Simulation summary

DFT-r2SCAN run on orthorhombic PdPtS2 in Pmna, evaluated at temperature T = 300 K finished: lattice thermal conductivity (κ_l) along [100] = 39 W/(m·K), b-direction phonon thermal conductivity k_ph = 40 W/(m·K), κ_L along c = 43 W/(m·K)
DFT-r2SCAN run on triclinic N4Sr4Zr in P-1 finished: high-frequency edge of the phonon DOS = 668 cm-1, highest zone-center longitudinal optical phonon frequency = 666 cm-1, phonon band center = 250 cm-1, T_D derived from the average phonon frequency = 481 K, maximum phonon gap = 42 cm-1, ZPE = 46.6 meV atom⁻¹